DFT results

r2SCAN gives In5Ga2 (space group #72) an enthalpy of formation of 0.0 eV per atom.
r2SCAN predicts that La4Al4Ge6Si12O13 (space group #71) has a total magnetic moment per atom of 0.0 μB/atom.